Computed values

Q: What does r²SCAN+rVV10 shifted to the HSE06 gap give for Cs4 H6 Zn1 (No. 8)?
A: The long-wavelength refractive index is 1.73, the high-frequency dielectric constant is 3.00, the refractive index n (λ = 589 nm) is 1.78, the long-wavelength birefringence is 0.025, the double refraction for 589 nm light is 0.035 and the Abbe value is 18.

Q: What does r²SCAN shifted to the HSE06 gap give for Na3H2F (C2/c)?
A: The long-wavelength refractive index is 1.53, the high-frequency dielectric constant is 2.35, the refractive index n (λ = 589 nm) is 1.56, the long-wavelength birefringence is 0.011, the double refraction for 589 nm light is 0.013 and the Abbe value is 26.